Computed values

[MACE-MPA-0 (machine-learned potential)] ZrTi3Cr2N6 in P2/m, monoclinic: formation energy = -1.29 eV per atom
[rev-vdW-DF2] MoReS2Se2 in P1, triclinic, neutral Mo_i center, 24-atom cell (remark: doubtful: the cells may differ in a second way, such as a distortion that only some of them made, so their differences needn't come from the stated change): density of states within about 0.4 eV of the Fermi level = 0.441 states/eV per atom
[DFT (PBE)] α-ScHO2 in Pnma, neutral H vacancy, 32-atom cell: mean outward shift of the defect site's first shell of neighbours = 0.074 Å, largest shift of a host atom = 0.092 Å
[DFT (PBEsol)] anhydrite-type NaO4Cl(001) surface, 3.6 Å film: calculated band gap = 5.51 eV
[HSE06@PBE] Bi2Sb2Se5S, freestanding sheet: calculated band gap = 1.06 eV
[GLLB-SC] CaCdF4 in Pmmn, orthorhombic (remark: doubtful): hole mass (harmonic mean over directions) = 3.500 m_e
[DFT (r2SCAN)] FeNiB2(010) surface in Pmn21, orthorhombic, 15.3 Å film (remark: doubtful: it includes the strain energy of another functional's geometry): surface energy = 2.63 J/m²
[MACE-MPA-0 (machine-learned potential)] Ga5P4As in R3m, rhombohedral: lowest optical phonon at the zone centre (negative if imaginary) = 51.40 cm⁻¹
[DFT (PBEsol)] Sc2InN3(10-10) surface in P-3m1, trigonal, 5.6 Å film: work function = 2.90 eV
[SevenNet-0 (machine-learned potential)] TiCoNiSi6 in I4mm: lowest optical phonon at the zone centre (negative if imaginary) = 99.35 cm⁻¹
[PBE+D3(BJ)] ScInSe3 in P3m1, trigonal: lattice constant a = 3.974 Å, lattice constant c = 9.528 Å, density = 5.055 g/cm³, mean distance to the nearest neighbour = 2.599 Å, mean spacing of the layers = 9.528 Å
[MACE-MPA-0 (machine-learned potential)] AlNO4 in P21, (100) surface, 3.9 Å film: surface energy = 0.39 J/m²
[hybrid DFT (HSE06)] InAl2Sb3 in I-4m2, (100) surface, 6.7 Å film: electron affinity = 4.55 eV
[MACE-MPA-0+D3(BJ) (machine-learned potential)] MgGeO3(100) surface in C2/m, monoclinic, 6.2 Å film: surface energy = 0.57 J/m²
[HSE06@PBE] zinc-blende SnC(110) surface, 9.0 Å film, hydrogen-capped: calculated band gap = 2.48 eV
[PET-OMat-S (machine-learned potential)] Zn2Cd2SSeTe2 in Pm: formation energy = -0.53 eV per atom
[DFT (PBEsol)] ThCr2Si2-type BaPd2As2: density of states within about 0.4 eV of the Fermi level = 0.475 states/eV per atom
[DFT (r2SCAN)] C54 TiSi2 in Fddd, (001) surface, 6.4 Å film (remark: doubtful: it includes the strain energy of another functional's geometry): surface energy = 2.05 J/m²
[PBE+D3(BJ)] Al4AsSb3 in P-43m, cubic: volume = 27.5 Å³ per atom
[revTPSS] rock-salt NiO: density of states within about 0.4 eV of the Fermi level = 0.234 states/eV per atom, spin polarisation near the Fermi level = 2.86 %, largest spin moment on one atom = 1.634 μB [experiment: ordered moment = 2 μB (for Ni, bulk)]
[DFT (PBE)] Cd2ZnTe3(100) surface in I-4m2, tetragonal, 4.6 Å film: calculated smallest direct gap = 1.952 eV
[DFT (PBE)] Sn5Ge3Si2 in R3m, rhombohedral (remark: doubtful: it includes the strain energy of another functional's geometry): formation energy = 0.13 eV per atom
[PBE+D3(BJ)] Nb2WMoS8 in Pmm2, orthorhombic, Ta_Nb center (site 1 of 2), 1 in 8: density of states within about 0.4 eV of the Fermi level = 0.435 states/eV per atom
[PBE+D3(BJ)] K2ICl in P4/mmm: energy of mixing from KI and KCl in the Fm-3m structure = 53.60 meV/atom